Calculated properties

Task: estimate the r2SCAN meta-GGA result for the (10-13) surface of Hf2In (P63/mmc).
Answer: workfunction 3.94 eV

Task: estimate the r2SCAN meta-GGA result for the (111) surface of Pd2AuIn (I4/mmm).
Answer: workfunction 4.48 eV

Task: estimate the r2SCAN meta-GGA result for a tetragonal GeTa3(1 1 0) slab (I-4, No. 82).
Answer: workfunction 3.88 eV

Q: What does r2SCAN meta-GGA give for the (001) surface of Mn2Co2Al (I4/mmm)?
A: The workfunction is 3.63 eV.

Task: estimate the r2SCAN meta-GGA result for a cubic NSr3Te(2 1 0) slab (Pm-3m, No. 221).
Answer: workfunction 2.76 eV

Q: What does r2SCAN+rVV10 give for a B2 MgRh(1 1 0) slab?
A: The workfunction is 4.40 eV.

Task: estimate the r2SCAN meta-GGA result for a rhombohedral P2S2Sc2TlZr(0001) slab (R-3m, No. 166).
Answer: workfunction 3.09 eV

Task: estimate the r2SCAN+rVV10 result for a monoclinic Pt3Rh6Se16(0 0 1) slab (P2/m, No. 10).
Answer: workfunction 5.46 eV

Q: What does r2SCAN+rVV10 give for a trigonal Co2Ga2Rh3Te8(0001) slab (P-3m1, No. 164)?
A: The workfunction is 4.01 eV.

Task: estimate the r2SCAN+rVV10 result for the (001) surface of RbLa2O2 (I4/mmm).
Answer: workfunction 1.63 eV

Task: estimate the r2SCAN meta-GGA result for a monoclinic Al3W(2 0 -3) slab (C2/m, No. 12).
Answer: workfunction 3.85 eV

Task: estimate the r2SCAN meta-GGA result for an orthorhombic CaFe2Pt(0 1 0) slab (Cmcm, No. 63).
Answer: workfunction 2.54 eV

Task: estimate the r2SCAN meta-GGA result for the (201) surface of PtGaSi (P4/nmm).
Answer: workfunction 4.76 eV

Task: estimate the r2SCAN meta-GGA result for a tetragonal BW2(0 0 1) slab (I4/mcm, No. 140).
Answer: workfunction 5.02 eV

Q: What does r2SCAN+rVV10 give for a tetragonal As4Mo16SrTa18(0 0 1) slab (P4/mmm, No. 123)?
A: The workfunction is 2.30 eV.

Task: estimate the r2SCAN meta-GGA result for an orthorhombic CoSb2(1 1 0) slab (P21212, No. 18) (spin polarization neglected).
Answer: workfunction 4.43 eV